Calculated properties

Q: What does r2SCAN+rVV10 give for Na₂SnF₆ (sodium hexafluorostannate) [Fddd, #70]?
A: The mean atomic volume is 15.3 A^3/atom.

Task: estimate the DFT-r2SCAN result for Pd₂CaSi₂ [I4/mmm, #139].
Answer: mean atomic volume 17.4 A^3/atom

Task: estimate the DFT-HSE06 result for Ba2B3S6Cl [P-6].
Answer: mean atomic volume 28.8 A^3/atom

Q: What does DFT-r2SCAN give for L21 Co₂MnTi?
A: The mean atomic volume is 12.5 A^3/atom.